Simulation summary

## LiMg3 (Fm-3m)
r2SCAN meta-GGA results
formation energy: -0.03 eV/atom